Calculated properties

wurtzite AlN with Y on 16.7% of the cation sites, with the dopants confined to every second basal plane, stress-free, Al40Y8N48 cell, single domain / HSE06 (remark: not checked against measurements) / elastic stiffness coefficient c11 (Voigt notation): 316 GPa / elastic stiffness coefficient c12 (Voigt notation): 133 GPa / elastic stiffness coefficient c13 (Voigt notation): 118 GPa / elastic stiffness coefficient c33 (Voigt notation): 298 GPa / elastic stiffness coefficient c44 (Voigt notation): 90 GPa
wurtzite GaN with Zn on 16.7% of the cation sites and Si on 16.7% of the cation sites, (0001) film at +2% biaxial strain, one quasi-random Ga32Zn8Si8N48 cell, single domain / LDA (remark: not checked against measurements) / elastic stiffness coefficient c11 (Voigt notation): 322 GPa / elastic stiffness coefficient c12 (Voigt notation): 107 GPa / elastic stiffness coefficient c13 (Voigt notation): 96 GPa / elastic stiffness coefficient c33 (Voigt notation): 360 GPa / elastic stiffness coefficient c44 (Voigt notation): 96 GPa
orthorhombic Pca2_1 HfO$_2$:Ce with Ce on 6.25% of cation sites and the dopants put into adjacent cation planes in turn, the planes normal to the polar phase's c axis, cell and ions relaxed to zero stress, Hf$_{30}$Ce$_2$O$_{64}$ cell, single-domain state, 1 along the long axis, 3 along P measured from the fluorite phase / LDA (remark: not checked against measurements) / elastic stiffness coefficient c11 (Voigt notation): 414 GPa / elastic stiffness coefficient c22 (Voigt notation): 411 GPa / elastic stiffness coefficient c33 (Voigt notation): 391 GPa / elastic stiffness coefficient c23 (Voigt notation): 142 GPa / elastic stiffness coefficient c13 (Voigt notation): 134 GPa / elastic stiffness coefficient c12 (Voigt notation): 172 GPa
Pca21-phase HfO$_2$ with scandium on 6.25% of its cation sites, 1.56% of its O sites vacant to compensate and a further 1.56% vacant without compensation, fully relaxed (zero stress), one Hf$_{30}$Sc$_2$O$_{62}$ SQS realization, single ferroelectric domain, Voigt axes 1 ∥ long lattice vector and 3 ∥ P counted from fluorite / r²SCAN (remark: not checked against measurements) / elastic stiffness coefficient c11 (Voigt notation): 372 GPa / elastic stiffness coefficient c22 (Voigt notation): 395 GPa / elastic stiffness coefficient c33 (Voigt notation): 396 GPa / elastic stiffness coefficient c23 (Voigt notation): 130 GPa / elastic stiffness coefficient c13 (Voigt notation): 111 GPa / elastic stiffness coefficient c12 (Voigt notation): 145 GPa
HfO$_2$:Nd (Pca2₁, 6.25% cation-site substitution, 1.56% of O sites vacant for charge balance), fully relaxed (zero stress), one Hf$_{30}$Nd$_2$O$_{63}$ SQS realization, single ferroelectric domain, Voigt axes 1 ∥ long lattice vector and 3 ∥ P counted from fluorite / r²SCAN (remark: not checked against measurements) / elastic stiffness coefficient c11 (Voigt notation): 352 GPa / elastic stiffness coefficient c22 (Voigt notation): 383 GPa / elastic stiffness coefficient c33 (Voigt notation): 382 GPa / elastic stiffness coefficient c23 (Voigt notation): 125 GPa / elastic stiffness coefficient c13 (Voigt notation): 105 GPa / elastic stiffness coefficient c12 (Voigt notation): 136 GPa
wurtzite Al$_{0.75}$Sc$_{0.25}$N with hafnium substituted on 6.25% of cation sites and a compensating cation-vacancy concentration of 2.08% of cation sites, single-domain (0001) epitaxial film, -1% biaxial strain, alloy modeled by one Al$_{32}$Sc$_{12}$Hf$_3$N$_{48}$ SQS / PBEsol (remark: not checked against measurements) / elastic stiffness coefficient c11 (Voigt notation): 295 GPa / elastic stiffness coefficient c12 (Voigt notation): 157 GPa / elastic stiffness coefficient c13 (Voigt notation): 127 GPa / elastic stiffness coefficient c33 (Voigt notation): 208 GPa / elastic stiffness coefficient c44 (Voigt notation): 94 GPa
wurtzite GaN with Zn on 16.7% of the cation sites and Zr on 16.7% of the cation sites, stress-free, one quasi-random Ga32Zn8Zr8N48 cell, single domain / r²SCAN (remark: not checked against measurements) / elastic stiffness coefficient c11 (Voigt notation): 290 GPa / elastic stiffness coefficient c12 (Voigt notation): 133 GPa / elastic stiffness coefficient c13 (Voigt notation): 112 GPa / elastic stiffness coefficient c33 (Voigt notation): 267 GPa / elastic stiffness coefficient c44 (Voigt notation): 76 GPa
In-substituted wurtzite AlN (33.3% cation-site substitution), single-domain (0001) epitaxial film, +1% biaxial strain, alloy modeled by one Al$_{32}$In$_{16}$N$_{48}$ SQS / PBEsol (remark: not checked against measurements) / elastic stiffness coefficient c11 (Voigt notation): 294 GPa / elastic stiffness coefficient c12 (Voigt notation): 113 GPa / elastic stiffness coefficient c13 (Voigt notation): 99 GPa / elastic stiffness coefficient c33 (Voigt notation): 293 GPa / elastic stiffness coefficient c44 (Voigt notation): 84 GPa
(Mg, Nb)-codoped w-GaN with Mg on 16.7% and Nb on 8.33% of cation sites, unstressed single-domain crystal, disorder represented by a single Ga$_{36}$Mg$_8$Nb$_4$N$_{48}$ quasirandom cell / r²SCAN (remark: not checked against measurements) / elastic stiffness coefficient c11 (Voigt notation): 305 GPa / elastic stiffness coefficient c12 (Voigt notation): 124 GPa / elastic stiffness coefficient c13 (Voigt notation): 99 GPa / elastic stiffness coefficient c33 (Voigt notation): 308 GPa / elastic stiffness coefficient c44 (Voigt notation): 82 GPa
HfO$_2$:Er (Pca2₁, 6.25% cation-site substitution, 1.56% of O sites vacant for charge balance), (111) film, 0% biaxial strain, Hf$_{30}$Er$_2$O$_{63}$ SQS cell, single domain, axis 1 = long axis, axis 3 ∥ P (fluorite reference) / r2SCAN+rVV10 (remark: not checked against measurements) / elastic stiffness coefficient c11 (Voigt notation): 391 GPa / elastic stiffness coefficient c22 (Voigt notation): 399 GPa / elastic stiffness coefficient c33 (Voigt notation): 395 GPa / elastic stiffness coefficient c23 (Voigt notation): 131 GPa / elastic stiffness coefficient c13 (Voigt notation): 119 GPa / elastic stiffness coefficient c12 (Voigt notation): 155 GPa
wurtzite ZnO with gallium substituted on 4.17% of cation sites and a compensating cation-vacancy concentration of 2.08% of cation sites, unstressed single-domain crystal, disorder represented by a single Zn$_{45}$Ga$_2$O$_{48}$ quasirandom cell / r²SCAN (remark: not checked against measurements) / elastic stiffness coefficient c11 (Voigt notation): 199 GPa / elastic stiffness coefficient c12 (Voigt notation): 120 GPa / elastic stiffness coefficient c13 (Voigt notation): 105 GPa / elastic stiffness coefficient c33 (Voigt notation): 207 GPa / elastic stiffness coefficient c44 (Voigt notation): 37 GPa
(Mg, Ta)-codoped w-AlN with Mg on 25% and Ta on 12.5% of cation sites, single-domain (0001) epitaxial film, +1% biaxial strain, alloy modeled by one Al$_{30}$Mg$_{12}$Ta$_6$N$_{48}$ SQS / LDA (remark: not checked against measurements) / elastic stiffness coefficient c11 (Voigt notation): 291 GPa / elastic stiffness coefficient c12 (Voigt notation): 127 GPa / elastic stiffness coefficient c13 (Voigt notation): 119 GPa / elastic stiffness coefficient c33 (Voigt notation): 183 GPa / elastic stiffness coefficient c44 (Voigt notation): 96 GPa
(Ca, V)-codoped w-AlN with Ca on 16.7% and V on 8.33% of cation sites, unstressed single-domain crystal, disorder represented by a single Al$_{36}$Ca$_8$V$_4$N$_{48}$ quasirandom cell / r2SCAN+rVV10 (remark: not checked against measurements) / elastic stiffness coefficient c11 (Voigt notation): 289 GPa / elastic stiffness coefficient c12 (Voigt notation): 124 GPa / elastic stiffness coefficient c13 (Voigt notation): 112 GPa / elastic stiffness coefficient c33 (Voigt notation): 261 GPa / elastic stiffness coefficient c44 (Voigt notation): 82 GPa
orthorhombic Pca2₁ Hf$_{0.5}$Zr$_{0.5}$O$_2$, (001) film, -1% biaxial strain, Hf$_{16}$Zr$_{16}$O$_{64}$ SQS cell, single domain, axis 1 = long axis, axis 3 ∥ P (fluorite reference) / LDA (remark: not checked against measurements) / elastic stiffness coefficient c11 (Voigt notation): 451 GPa / elastic stiffness coefficient c22 (Voigt notation): 412 GPa / elastic stiffness coefficient c33 (Voigt notation): 407 GPa / elastic stiffness coefficient c23 (Voigt notation): 147 GPa / elastic stiffness coefficient c13 (Voigt notation): 146 GPa / elastic stiffness coefficient c12 (Voigt notation): 195 GPa
Lu-substituted wurtzite GaN (41.7% cation-site substitution), unstressed single-domain crystal, disorder represented by a single Ga$_{28}$Lu$_{20}$N$_{48}$ quasirandom cell / LDA (remark: not checked against measurements) / elastic stiffness coefficient c11 (Voigt notation): 249 GPa / elastic stiffness coefficient c12 (Voigt notation): 135 GPa / elastic stiffness coefficient c13 (Voigt notation): 128 GPa / elastic stiffness coefficient c33 (Voigt notation): 199 GPa / elastic stiffness coefficient c44 (Voigt notation): 66 GPa
polar orthorhombic (Pca21) Hf0.5Zr0.5O2 with La on 6.25% of the cation sites and compensating vacancies on 1.56% of the O sites, (001) film at +3% biaxial strain, one quasi-random Hf15Zr15La2O63 cell, single domain, axis 1 the long one and 3 along the polarization as counted from fluorite / r2SCAN+rVV10 (remark: not checked against measurements) / elastic stiffness coefficient c11 (Voigt notation): 85 GPa / elastic stiffness coefficient c22 (Voigt notation): 303 GPa / elastic stiffness coefficient c33 (Voigt notation): 306 GPa / elastic stiffness coefficient c23 (Voigt notation): 85 GPa / elastic stiffness coefficient c13 (Voigt notation): 23 GPa / elastic stiffness coefficient c12 (Voigt notation): 0.0 GPa
wurtzite AlN alloyed with In at 8.33% of cation sites, with In filling contiguous (0001) planes in turn, fully relaxed Al$_{44}$In$_4$N$_{48}$ supercell, single-domain / HSE06 (remark: not checked against measurements) / elastic stiffness coefficient c11 (Voigt notation): 383 GPa / elastic stiffness coefficient c12 (Voigt notation): 136 GPa / elastic stiffness coefficient c13 (Voigt notation): 109 GPa / elastic stiffness coefficient c33 (Voigt notation): 372 GPa / elastic stiffness coefficient c44 (Voigt notation): 112 GPa
B-substituted wurtzite Al$_{0.75}$Sc$_{0.25}$N (12.5% cation-site substitution), unstressed single-domain crystal, disorder represented by a single Al$_{30}$Sc$_{12}$B$_6$N$_{48}$ quasirandom cell / PBEsol (remark: not checked against measurements) / elastic stiffness coefficient c11 (Voigt notation): 286 GPa / elastic stiffness coefficient c12 (Voigt notation): 140 GPa / elastic stiffness coefficient c13 (Voigt notation): 124 GPa / elastic stiffness coefficient c33 (Voigt notation): 204 GPa / elastic stiffness coefficient c44 (Voigt notation): 100 GPa
HfO$_2$:Ba (Pca2₁, 3.12% cation-site substitution, 1.56% of O sites vacant for charge balance), (111) film, -1% biaxial strain, Hf$_{31}$BaO$_{63}$ SQS cell, single domain, axis 1 = long axis, axis 3 ∥ P (fluorite reference) / PBEsol (remark: not checked against measurements) / elastic stiffness coefficient c11 (Voigt notation): 394 GPa / elastic stiffness coefficient c22 (Voigt notation): 368 GPa / elastic stiffness coefficient c33 (Voigt notation): 365 GPa / elastic stiffness coefficient c23 (Voigt notation): 123 GPa / elastic stiffness coefficient c13 (Voigt notation): 123 GPa / elastic stiffness coefficient c12 (Voigt notation): 153 GPa
polar orthorhombic (Pca21) ZrO2 with Ge on 3.12% of the cation sites and Ti on 3.12% of the cation sites, stress-free, one quasi-random Zr30GeTiO64 cell, single domain, axis 1 the long one and 3 along the polarization as counted from fluorite / HSE06 (remark: not checked against measurements) / elastic stiffness coefficient c11 (Voigt notation): 274 GPa / elastic stiffness coefficient c22 (Voigt notation): 382 GPa / elastic stiffness coefficient c33 (Voigt notation): 388 GPa / elastic stiffness coefficient c23 (Voigt notation): 127 GPa / elastic stiffness coefficient c13 (Voigt notation): 77 GPa / elastic stiffness coefficient c12 (Voigt notation): 102 GPa
Sc-substituted wurtzite AlN (27.1% cation-site substitution), unstressed single-domain crystal, disorder represented by a single Al$_{35}$Sc$_{13}$N$_{48}$ quasirandom cell / r2SCAN+rVV10 / elastic stiffness coefficient c11 (Voigt notation): 327 GPa / elastic stiffness coefficient c12 (Voigt notation): 148 GPa / elastic stiffness coefficient c13 (Voigt notation): 131 GPa / elastic stiffness coefficient c33 (Voigt notation): 242 GPa / elastic stiffness coefficient c44 (Voigt notation): 104 GPa
polar orthorhombic (Pca21) Hf0.5Zr0.5O2 with Y on 12.5% of the cation sites and W on 6.25% of the cation sites, stress-free, one quasi-random Hf13Zr13Y4W2O64 cell, single domain, axis 1 the long one and 3 along the polarization as counted from fluorite / r2SCAN+rVV10 (remark: not checked against measurements) / elastic stiffness coefficient c11 (Voigt notation): 324 GPa / elastic stiffness coefficient c22 (Voigt notation): 363 GPa / elastic stiffness coefficient c33 (Voigt notation): 359 GPa / elastic stiffness coefficient c23 (Voigt notation): 119 GPa / elastic stiffness coefficient c13 (Voigt notation): 97 GPa / elastic stiffness coefficient c12 (Voigt notation): 124 GPa
wurtzite Al0.67Sc0.33N with B on 16.7% of the cation sites, stress-free, one quasi-random Al24Sc16B8N48 cell, single domain / r2SCAN+rVV10 (remark: not checked against measurements) / elastic stiffness coefficient c11 (Voigt notation): 292 GPa / elastic stiffness coefficient c12 (Voigt notation): 154 GPa / elastic stiffness coefficient c13 (Voigt notation): 125 GPa / elastic stiffness coefficient c33 (Voigt notation): 205 GPa / elastic stiffness coefficient c44 (Voigt notation): 97 GPa
Yb-substituted wurtzite AlN (8.33% cation-site substitution), unstressed single-domain crystal, disorder represented by a single Al$_{44}$Yb$_4$N$_{48}$ quasirandom cell / LDA (remark: not checked against measurements) / elastic stiffness coefficient c11 (Voigt notation): 356 GPa / elastic stiffness coefficient c12 (Voigt notation): 146 GPa / elastic stiffness coefficient c13 (Voigt notation): 123 GPa / elastic stiffness coefficient c33 (Voigt notation): 315 GPa / elastic stiffness coefficient c44 (Voigt notation): 106 GPa
wurtzite GaN with Zn on 16.7% of the cation sites and Ti on 16.7% of the cation sites, (0001) film at -2% biaxial strain, one quasi-random Ga32Zn8Ti8N48 cell, single domain / LDA (remark: not checked against measurements) / elastic stiffness coefficient c11 (Voigt notation): 339 GPa / elastic stiffness coefficient c12 (Voigt notation): 166 GPa / elastic stiffness coefficient c13 (Voigt notation): 130 GPa / elastic stiffness coefficient c33 (Voigt notation): 372 GPa / elastic stiffness coefficient c44 (Voigt notation): 72 GPa
AlN in the B4 (wurtzite) structure, (0001) film strained biaxially by -3%, no domain walls / LDA (remark: not checked against measurements) / elastic stiffness coefficient c11 (Voigt notation): 453 GPa / elastic stiffness coefficient c12 (Voigt notation): 190 GPa / elastic stiffness coefficient c13 (Voigt notation): 118 GPa / elastic stiffness coefficient c33 (Voigt notation): 463 GPa / elastic stiffness coefficient c44 (Voigt notation): 101 GPa
cerium-doped Hf$_{0.5}$Zr$_{0.5}$O$_2$ in the polar Pca2_1 phase, Ce on 9.38% of cation sites, fully relaxed (zero stress), one Zr$_{15}$Hf$_{14}$Ce$_3$O$_{64}$ SQS realization, single ferroelectric domain, Voigt axes 1 ∥ long lattice vector and 3 ∥ P counted from fluorite / PBEsol (remark: not checked against measurements) / elastic stiffness coefficient c11 (Voigt notation): 357 GPa / elastic stiffness coefficient c22 (Voigt notation): 377 GPa / elastic stiffness coefficient c33 (Voigt notation): 369 GPa / elastic stiffness coefficient c23 (Voigt notation): 133 GPa / elastic stiffness coefficient c13 (Voigt notation): 119 GPa / elastic stiffness coefficient c12 (Voigt notation): 147 GPa
Mg-substituted wurtzite ZnO (75% cation-site substitution), unstressed single-domain crystal, disorder represented by a single Mg$_{36}$Zn$_{12}$O$_{48}$ quasirandom cell / r²SCAN (remark: not checked against measurements) / elastic stiffness coefficient c11 (Voigt notation): 204 GPa / elastic stiffness coefficient c12 (Voigt notation): 109 GPa / elastic stiffness coefficient c13 (Voigt notation): 99 GPa / elastic stiffness coefficient c33 (Voigt notation): 158 GPa / elastic stiffness coefficient c44 (Voigt notation): 54 GPa
La,W-codoped polar orthorhombic Hf$_{0.5}$Zr$_{0.5}$O$_2$ (Pca2₁) with 12.5% La and 6.25% W on the cation sites, fully relaxed (zero stress), one Hf$_{13}$Zr$_{13}$La$_4$W$_2$O$_{64}$ SQS realization, single ferroelectric domain, Voigt axes 1 ∥ long lattice vector and 3 ∥ P counted from fluorite / LDA (remark: not checked against measurements) / elastic stiffness coefficient c11 (Voigt notation): 307 GPa / elastic stiffness coefficient c22 (Voigt notation): 341 GPa / elastic stiffness coefficient c33 (Voigt notation): 350 GPa / elastic stiffness coefficient c23 (Voigt notation): 139 GPa / elastic stiffness coefficient c13 (Voigt notation): 119 GPa / elastic stiffness coefficient c12 (Voigt notation): 127 GPa
(Zn, Hf)-codoped w-GaN with Zn on 8.33% and Hf on 8.33% of cation sites, unstressed single-domain crystal, disorder represented by a single Ga$_{40}$Zn$_4$Hf$_4$N$_{48}$ quasirandom cell / HSE06 (remark: not checked against measurements) / elastic stiffness coefficient c11 (Voigt notation): 332 GPa / elastic stiffness coefficient c12 (Voigt notation): 135 GPa / elastic stiffness coefficient c13 (Voigt notation): 106 GPa / elastic stiffness coefficient c33 (Voigt notation): 332 GPa / elastic stiffness coefficient c44 (Voigt notation): 89 GPa